rev-vdW-DF2 run on SiHI2 adsorbed on Si-terminated Mo3Si(110) precovered with 8.9 Si per nm², 1.35 nm² cell (remark: an adsorbed state may be short-lived) finished: shortest adsorbate-to-substrate Si–Mo bond distance = 2.50 Å, shortest bond from adsorbate Si to surface Si = 2.73 Å, shortest adsorbate-to-substrate H–Mo bond distance = 1.84 Å, longest I–Si bond in the adsorbed species = 2.57 Å, internal Si-H bond length of the adsorbate = 1.70 Å